Calculated properties

According to PBEsol, the band of the O-H stretch of weakly hydrogen-bonded OH bonded to Si (the lower in wavenumber of 2 such; one mode per cell) at the reacting site before the step O-H* + SiH3(NiPr2) → O-SiH3* + HNiPr2 on α-cristobalite SiO2(101) slab bearing 4.9 single silanols (≡Si-OH) per square nanometer of surface (simulation cell of 1.6 nm²) has an average interatomic distance in the bonds that stretch of 0.984 Å.
According to binary-encounter-Bethe (BEB) theory on G0W0 levels//ωB97X-D3(BJ), gaseous Ni(acac)2 (name: bis(acetylacetonato)nickel) (remark: not checked against measurements; a ground state's spin is unsure; spin-contaminated) has a maximum total electron ionization cross section σ_max of 35.5 Å² and an incident electron energy at maximum ionization cross section of 84 eV.
At the r2SCAN level, a Zn atom (bonded to 4 O at 1.90 to 2.11 Å) in a-In-Zn-O (cation ratio In:Zn = 1:5) (no defects, quench #3) (remark: such values missed their lab check; a learned potential made the glass) shows a ⁶⁷Zn quadrupolar coupling constant C_Q of -25.7 MHz and an EFG asymmetry parameter η of 0.71.
At the r²SCAN ΔSCF on r²SCAN+rVV10 geometries level, a surface Ga atom (bonded to 3 N, and to N of the adsorbate; 0.1 Å below the adsorbate-free surface's top heavy atom; one of 2 alike) beside intact adsorbed N2H4 on bare (10-10) face of GaN (θ = 1.01 nm⁻²) (remark: its lab check passed, but had no case like this; its calibration, in a metal, may not carry over) shows a Ga 2p3/2 binding energy (referenced to the vacuum level of the adsorbate-free surface, calibrated to one measured line) of 1121.97 eV.
At the PBEsol level, Mo3Al (Pm-3n) (Cr3Si-type phase, stretched in the [111] direction under uniaxial stress conditions) (remark: the same calculation in r2SCAN missed its lab check) shows an ideal strength in tension (first peak of the true stress vs. strain curve) of 33.8 GPa.
At the r²SCAN ΔSCF on r²SCAN+rVV10 geometries level, a C atom (bonded to H and 2 C, and to La of the surface; one of 2 alike) of intact adsorbed aniline on bare hexagonal La2O3(0001) (coverage 0.83 per nm²) (remark: not checked against measurements; a little less sure, as it converged slowly) shows a core-level C 1s binding-energy shift (relative to C bonded to H and 2 C in gaseous aniline, C-C 1.39 Å, the higher in binding energy of 2 such) of -0.34 eV, an initial-state part of the C 1s shift (relative to C bonded to H and 2 C in gaseous aniline, C-C 1.39 Å, the higher in binding energy of 2 such) of 0.83 eV and a final-state (screening) part of the C 1s shift (relative to C bonded to H and 2 C in gaseous aniline, C-C 1.39 Å, the higher in binding energy of 2 such) of -1.17 eV.
At the r2SCAN level, interstitial H in amorphous SnO2 (mean over sites, Fermi level at the conduction band minimum, against ½H2) (remark: a learned potential made the glass; not checked against measurements; some of its traps are shallow in r2SCAN, and may ionise in a larger cell) shows a defect formation energy, q = -1 of 0.37 eV.
At the optB88-vdW//rev-vdW-DF2 level, the reaction 1/2 [ScCl3]2(g) + 5/2 SiH2I2(g) → ScSi(s) + 3/2 SiCl2(g) + 5/2 H2(g) + 5 I(g) (remark: this method missed its lab check, putting depositions too far uphill) shows an electronic contribution to the reaction energy of 12.15 eV, a Gibbs reaction energy at 200 °C, all gases at 1 bar each of 9.00 eV, a Gibbs reaction energy at 300 °C, all gases at 1 bar each of 8.37 eV and a Gibbs reaction energy at 400 °C, all gases at 1 bar each of 7.74 eV.
At the r²SCAN+rVV10 level, the polar Pca2₁ phase of Hf0.25Zr0.75O2 with 6.25 cat.% Mg and compensating vacancies on 3.12% of O sites (fully relaxed, one Zr23Hf7Mg2O62 SQS, uniform shift-across (SA) switching path through Pbcm, O passing through the cation planes) shows an anion switching displacement relative to the cations (mean) of 0.755 Å and an average effective charge carried by an anion during switching of -1.99 e.
At the r²SCAN+rVV10 level, a cluster of 3 tungsten atoms on hydroxylated monoclinic HfO2(-111) with terminal and bridging OH densities of 2.3 and 2.3 per nm² (lowest-energy structure found, unreacted with the surface) (remark: this method missed its lab check; rests on an intact structure that is metastable against reacting with the surface) shows an Eb/n relative to isolated adatoms (positive = attractive) of 2.02 eV, an energy to remove one atom from the cluster as an isolated adatom of 3.43 eV, an E_form per atom (vs. bulk metal) of 3.96 eV and an average binding energy per atom of the supported cluster, free-atom reference (positive = bound) of 4.39 eV.
According to HSE06 on r²SCAN+rVV10 geometries, wurtzite-structure AlN containing 16.7 at.% magnesium and 16.7 at.% zirconium relative to total cations ((0001) film, +2% biaxial strain, Al32Mg8Zr8N48 SQS cell, homogeneous polarization switching via the h-BN-like structure) (remark: not checked against measurements) has a polarization switching barrier of 136.9 meV per formula unit.
According to RPBE//rev-vdW-DF2, the surface reaction Zn(C2H5)2_ads → Zn(C2H5)_ads + C2H5_ads on Ru(0001) with a F precoverage of 11.8 × 10¹⁴ atoms/cm² (A = 1.02 nm²) (remark: only an estimate, as no saddle converged; a reactant or product has no intact minimum) has a saddle-point energy with respect to the gaseous reactant of -0.66 eV.
At the r2SCAN level, a Ga atom (bonded to 4 O; 3.63 Å from the defect) at interstitial H (charge -1; as H on metal; nearest metals Zn at 1.7 Å, In at 1.9 Å, Zn at 2.5 Å, Ga at 2.9 Å and In at 3.2 Å) in amorphous mixed oxide of indium, gallium and zinc in the atomic proportions 5:1:3 (remark: not checked against measurements; a learned potential made the glass; usually not the lowest form at this charge; without the cell's charged background, about 0.2 eV higher per unit of positive charge; with the core hole its sign may differ) shows a ΔEB(Ga 1s, initial state) with respect to the pristine-film Ga average of 0.13 eV and a Ga 1s binding energy shift without final-state effects, relative to the same atom in the absence of the defect of 0.02 eV.
According to r2SCAN, a regular O atom (as a self-trapping site) near the interface of amorphous HfO2 on amorphous SiO2 (1.1 Å into the amorphous HfO2 from interface 1, at a site bonded to 2 Hf, Fermi level at the VBM of amorphous HfO2) (remark: one site in one model; not checked against measurements) has an energy to form charge state 0 from the neutral as-built site of 0.00 eV.
At the r2SCAN level, chlorine substituting for oxygen paired with nitrogen substituting for oxygen in α-Al2O3 (global-minimum configuration found for each charge state) (remark: not checked against measurements) shows a trace of the relaxation volume tensor for q = +1, EF at the VBM of 13.8 Å3 and a relaxation volume for q = +1, EF at the CBM of 21.8 Å3.
At the harmonic transition-state theory on rev-vdW-DF2 level, dissociation of adsorbed CH2NCCH into adsorbed CHCN and CH2 on Al/Cu-terminated η2-CuAl(001) (axis setting b < c < a) (remark: this method missed its lab check on barriers) shows a log₁₀ of the forward rate constant kf (s⁻¹) at 200 °C of 0.9, a log₁₀ of the forward rate constant kf (s⁻¹) at 300 °C of 3.3, a log₁₀ of the forward rate constant kf (s⁻¹) at 400 °C of 5.0, a log10 of the reverse rate constant in s⁻¹ at 300 °C, per site at unit coverages of -1.8 and a log10 of the probability of reaction per surface impingement from the gas at 300 °C of 0.0.
According to HSE06 on r²SCAN geometries, an O atom (bonded to 3 Ga; 3.09 Å from the defect) at an O vacancy with one H 2.2 Å away (charge -1; as H on metal; the missing O was bonded to 2 Ga and 1 Zn; the metals nearest to the vacant site are Ga at 1.6 Å, Ga at 1.7 Å, Zn at 2.4 Å, Ga at 3.0 Å and Ga at 3.1 Å) in a-Ga-Zn-O (cation ratio Ga:Zn = 5:1) (remark: such values missed their lab check; a learned potential made the glass; metals trap two of the electrons) has a ¹⁷O QCC (C_Q) of 3.77 MHz.
At the r²SCAN+rVV10 with HSE06 band edges + a hydrogenic model with r²SCAN's band mass level, sulfur substituting for antimony in ordered AlSb0.5As0.5 (P-4m2) (alloy with an ordered atomic arrangement) (remark: spin-orbit coupling matters here, and is left out; this method missed its lab check) shows a charge-state transition level (+/0) referenced to the VBM of 1.31 eV and a charge-state transition level (+/0) under the CBM of 0.02 eV.
At the r2SCAN level, an In atom (with a share of the trapped electrons; neighbours O at 2.09, 2.13, 2.27 and 2.29 Å; nearest metal In at 2.82 Å; 2.5 Å from the defect) at interstitial H (charge -1; as a hydroxyl; nearest metals In at 2.5 Å, In at 2.6 Å, In at 2.8 Å, In at 2.9 Å and In at 3.3 Å) in glassy In2O3 (remark: such values missed their lab check, which had only other elements; a learned potential made the glass; it may ionize in a larger cell; metals trap two of the electrons, and in HSE06 such forms are almost never as stable as charge +1) shows a quadrupole coupling constant C_Q of ¹¹⁵In of 145 MHz and an EFG asymmetry parameter η of 0.82.
At the r2SCAN level, the polar Pca2₁ phase of Hf0.5Zr0.5O2 with 3.12 cat.% Zn and compensating vacancies on 1.56% of O sites (+2% biaxial strain relative to the polar phase's (001) plane, lowest-energy orientation for this phase, one Zr16Hf15ZnO63 SQS cell) (remark: not checked against measurements) shows a relative energy with respect to the ferroelectric Pca2_1 film of -14.4 meV per formula unit.
At the r2SCAN level, an extra O atom in amorphous Ti42C17N41 (in one cell, at the highest saddle of the easiest endless path, with nearby atoms Ti 1.85, Ti 2.02, Ti 2.12 Å away, without zero-point energy) (remark: not checked against measurements; an unconverged hop may be higher; for H in metallic glasses such barriers are mostly above the measured ones; a learned potential made the glass) shows an energy barrier to permeation per permeating atom measured from gas-phase O2 (S = 1) of -0.63 eV.
At the HSE06 level, calcium substituting for aluminum paired with lithium substituting for aluminum in wurtzite AlN (P63mc) (charge -2, spin 1/2, about Cs symmetry, nucleus: Li with 4 N at 1.98 to 2.07 Å, part of the defect, 2.07 Å from the atom with the most spin) shows a ⁷Li isotropic hyperfine coupling constant of -3.50 MHz, a ⁷Li dipolar hyperfine coupling T (A∥ = a_iso + 2T) of 2.60 MHz, a quadrupole coupling constant χ(⁷Li) of -0.20 MHz, an EFG asymmetry parameter η of 0.34 and a spin-up minus spin-down electron count in the atom's Voronoi cell of 0.003 electrons.
According to RPBE on r²SCAN+rVV10 geometries, Nb single atom on a free-standing 1H-MoTe2 monolayer with a single O-for-Te substitution in the top Te layer (remark: the same calculation in r2SCAN+rVV10 missed its lab check) has an E_ads at the most favorable site, referenced to the isolated atom, positive for binding of 4.50 eV and an energy of the most strongly bound site measured from the adatom state on the pristine sheet of -2.80 eV.
At the PBEsol at r²SCAN's lattice level, indium substituting for cadmium paired with phosphorus substituting for tellurium in cubic CdTe (q = 0, C3v) shows a bond length r(P–In) at the defect centre (64-site cell, one-point Brillouin-zone sampling) of 2.536 Å.
At the optB88-vdW//rev-vdW-DF2 level, SiH4 coadsorbed with a pre-existing acetylacetonate adlayer (2.6 acac per nm²) on a Co/Si-terminated CoSi(100) slab (1.56 nm² cell, acac: acetylacetonate) (remark: the same calculation in rev-vdW-DF2 missed its lab check on clean surfaces; it may split as it lands; the clean surface's cell may differ in width) shows an adsorption energy penalty vs. the clean surface (positive = weaker binding) of 0.09 eV.
According to RPBE on r²SCAN geometries, interstitially incorporated Re in amorphous W36Si14N50 (initially placed in the largest voids and relaxed, averaged over sites) (remark: the same calculation in r2SCAN missed its lab check; a learned potential made the glass; the glass settled further at some sites; single hops understate the barrier to diffusion) has an Em of the easiest single hop of 1.36 eV and an insertion energy at the transition state of the easiest hop, with respect to bulk Re of 2.84 eV.
According to HSE06, missing oxygen atom in amorphous In-Ga-Zn oxide with In, Ga and Zn in the atomic ratio 2:1:2 (remark: a learned potential made the glass; not checked against measurements; the RPA puts such levels lower in energy) has a spread (σ) between samples of the ε(+2/0) level, each charge at its own most stable site of 0.17 eV.
According to r²SCAN + transition-state theory with a kT/h prefactor, a Si dangling bond (backed by one Ge, one O and one Si) near the interface of HfO2/SiO2 on Si0.5Ge0.5(001) strained to Si (0.7 Å into the Si0.5Ge0.5 from interface 1, the upper (001) face of Si0.5Ge0.5 against SiO2, total charge 0, reaction: Si-H → bare Si + H in a nearby bond) (remark: one path at one site in one model; the same calculation in HSE06 missed its lab check) has a log₁₀ of the forward reaction rate (s⁻¹) including zero-point energy at 125 °C of -25.1, a log₁₀ of the forward reaction rate (s⁻¹) including zero-point energy at 400 °C of -9.3, a log10(k_reverse [s⁻¹]) at 125 °C, incl. ZPE of 3.0 and a log10(k_reverse [s⁻¹]) at 400 °C, incl. ZPE of 7.3.
According to RPBE//rev-vdW-DF2, the reaction AlH(CH3)2* → Al(CH3)2* + H* on Al-terminated Al3Ti(110) precovered with 3.6 N(CH3)2 per nm² (1.4 nm² cell) (remark: the layer rearranges into a higher form than its reference, and a lower one may exist; an adsorbed state may be short-lived; it may split as it lands; only an estimate, as no saddle converged) has a forward activation barrier from the adsorbed reactant of 0.03 eV.
At the HSE06 on r²SCAN geometries level, an O atom (bonded to 4 Zn; 3.11 Å from the defect) at an O vacancy (charge +2; the missing O was bonded to 1 Ga and 3 Zn; nearest metals Zn at 1.7 Å, Zn at 2.4 Å, Ga at 2.4 Å, Zn at 3.0 Å and Ga at 3.3 Å) in amorphous mixed oxide of indium, gallium and zinc in the atomic proportions 1:1:2 (remark: such values missed their lab check; a learned potential made the glass; includes a lasting rearrangement of the glass; the sign means little, as η is near 1) shows a ¹⁷O QCC (C_Q) of 1.11 MHz.
At the r²SCAN+rVV10//rev-vdW-DF2 level, the elementary step Si3H8* → SiH3SiH2* + SiH3* on the Si-terminated tetragonal MoSi2(112) slab bearing 1.8 C6H6 species per nm² (A = 1.65 nm²) (remark: the same calculation in rev-vdW-DF2 missed its lab check on clean surfaces' barriers; only an estimate, as no saddle converged; the clean surface's cell may differ in width) shows a transition-state energy relative to that on the clean surface, both referenced to the gas phase of 0.33 eV.
At the r2SCAN level, O-site C with added H close to the a-HfO2/a-In3GaZn2O8 interface (in the amorphous In3GaZn2O8, 6.4 Å away from interface 2) (remark: one site in one model; shallow levels aren't counted; the passivant doesn't stay bonded at the defect; includes a wider rearrangement of the stack) shows a stable charge state across the a-In3GaZn2O8 band gap of 7 e.